compound & space group & system & theory & remark & Al 2p core-electron binding energy shift (ΔCEBE) relative to the pristine lattice [eV] \\
\hline
wurtzite AlN & P6₃mc & O–vacancy complex (ON–VN), charge 0, atom: Al with 2 N at 1.92 to 1.93 Å and 1 O at 2.10 Å, 1.8 Å from the defect & HSE06 ΔSCF on r²SCAN geometries & such values missed their lab check, which had only other elements & -0.21 \\
corundum (Al₂O₃) & - & Cu-for-Al substitution (CuAl), charge -2, atom: Al with 6 O at 1.86 to 1.96 Å, 3.0 Å from the defect & HSE06 ΔSCF on r²SCAN geometries & such values missed their lab check, which had only other elements & -1.28 \\